At the transition-state theory on optB88-vdW//r2SCAN+rVV10 level, the reaction O-H* + Mo(PhEt)2 → O-Mo(PhEt)(PhEt·H)* (Mo(PhEt)2 = bis(ethylbenzene)molybdenum) on methylated amorphous SiO2 with 2.8 Si-CH3/nm² and 1.4 OH/nm² (model of SiOCH) (1.45 nm² cell, gas at 10 Pa) (remark: r2SCAN+rVV10 missed its lab check on sticking probabilities; a lower path may exist; one patch of a glass that a learned potential made; the saddle may be that of another motion; the slab may have a lower form) shows an Arrhenius activation energy Ea with the adsorbed state as initial state, T = 250 °C of 1.32 eV, a lg(k/s⁻¹) for the reaction starting from the adsorbed state, 250 °C of 0.2, a log10 of the reverse rate constant in s⁻¹ at 250 °C of 3.4 and a lg(rf / s⁻¹) per site, reverse reaction excluded, T = 250 °C of -4.6.